{"formula": "monoclinic YWN₃ (yttrium tungsten nitride)", "sg": "Pm", "xc": "r²SCAN", "energy above hull [meV/atom]": 81, "cohesive energy [eV/atom]": 6.43, "density [g/cm³]": 6.86, "formation energy with spin-orbit coupling [eV/atom]": -1.130}
{"formula": "Ba2AgGa3Ge4", "sg": "P-4m2", "xc": "r²SCAN", "energy of formation [eV per atom]": -0.4}